Calculated properties

| Formula | Symmetry | System | measured | Functional | Remark | Result |
|---|---|---|---|---|---|---|
| rhombohedral CoNiO₂ | No. 166 | - | - | PBE | doubtful | density of states within about 0.2 eV of the Fermi level 0.340 states/eV per atom |
| tetragonal SnTiSr₂O₆ | No. 87 | under uniaxial strain of +1.6% in the [001] direction | - | CHGNet 0.3.0+D3(BJ) (machine-learned potential) | - | volume 13 Å³ per atom |
| LuOBiS2 | P4/nmm | - | - | PBE+D3(BJ) | doubtful | static dielectric constant 62 |
| rhombohedral SiC | No. 166 | +1.6% strain along the [112̄0] axis, no transverse cell relaxation | - | SevenNet-l3i5 (machine-learned potential) | - | lowest optical phonon at the zone centre (negative if imaginary) 233.6 cm⁻¹ |
| tetragonal TaTiPb₂O₆ | No. 123 | - | - | WC | - | volume 13 Å³ per atom |
| tetragonal AlBP₂ | No. 115 | - | - | SevenNet-0 (machine-learned potential) | without LO-TO splitting | highest zone-center phonon 600 cm⁻¹ |
| trigonal ordered Cs₀.₅K₀.₅Br | No. 164 | +1.5% (0001) biaxial strain | - | r2SCAN | - | calculated band gap 4.9 eV |
| rhombohedral SnSc₂BaO₆ | No. 155 | - | - | SevenNet-l3i5 (machine-learned potential) | - | formation energy -2.6 eV per atom |
| monoclinic Li₂TeO₃ | No. 9 | -0.5% (100) biaxial strain | - | LDA | - | longest distance from O to its first shell of neighbours 2.177 Å; strain normal to the (100) plane 0.562 % |
| 3R-MoS₂ | No. 160 | biaxially strained by +1% in the (0001) plane, cell otherwise fixed | - | HSE06@PBE | - | calculated smallest direct gap 2.146 eV |
| wurtzite GaN | P63mc | on the lattice of AlN | unstrained GaN (hexagonal, P63mc): band gap 3.36 eV (300 K) | HSE06+D3(BJ)-ATM | - | calculated band gap 3.7 eV |
| tetragonal CuSnPF | No. 123 | - | - | PET-MAD-S 1.6 (machine-learned potential) | - | bulk modulus 73 GPa |